First-principles data

ordered CdS0.8Se0.2 [Imm2], (100) surface, 4.2 Å film by DFT (PBEsol) => E_vac − E_CBM 3.86 eV
SrCdZnAs2 [P3m1], (11-20) surface, 8.6 Å film by DFT (PBEsol) => E_vac − E_CBM 3.38 eV
Zr3PtSeS7, isolated sheet by DFT (PBEsol) => E_vac − E_CBM 5.55 eV
YScInN3, (010)-cut slab, about 7 Å thick (on the ordered crystal's own axes), with Ga for the outermost Y by r2SCAN meta-GGA => E_vac − E_CBM 3.97 eV
tetragonal platinum(II) sulfide, (101) surface, 12.2 Å film by RPBE => E_vac − E_CBM 4.82 eV
CdHgSSe [R3m], (11-20) surface, 6.4 Å film by DFT (PBEsol) => E_vac − E_CBM 4.47 eV
Hf2ZrSe6, isolated sheet by DFT (PBE) => E_vac − E_CBM 5.00 eV
rhombohedral indium oxide, (0001) surface, 4.8 Å film by DFT (PBE) => E_vac − E_CBM 4.34 eV [experimental value: In2O3 (Ia-3): electron affinity 4.5 eV]
ordered Hf0.5Ti0.5O2 [C2/m], (100) surface, 15.1 Å film by DFT (PBEsol) => E_vac − E_CBM 3.83 eV
titanium dioxide (TiO2) [Pnma], (001) surface, 4.5 Å film by r2SCAN meta-GGA => E_vac − E_CBM 4.06 eV [experimental value: TiO2 (rutile, P42/mnm): electron affinity 3.9 eV (approximate)]
cadmium fluoride (CdF2), (111)-cut slab, about 10 Å thick by DFT (PBE) => E_vac − E_CBM 5.16 eV
Li2NbBiO6 [R-3], (11-20) surface, 10.5 Å film by DFT-LDA => E_vac − E_CBM 6.64 eV
ordered Sn0.25Si0.75 [P2/m], (100) surface, 22.8 Å film, hydrogen-capped by SCAN => E_vac − E_CBM 3.94 eV
In3PAsSb [P3m1], (11-20) surface, 4.4 Å film by DFT (PBE) => E_vac − E_CBM 3.64 eV
ordered MoS1.5Se0.5 [C2/m], isolated sheet, 1 layer by PBE+D3(BJ) (remark: doubtful) => E_vac − E_CBM 3.80 eV
SnGeSb4Te8 [P2/m], sheet, 1 layer by rev-vdW-DF2 => E_vac − E_CBM 4.38 eV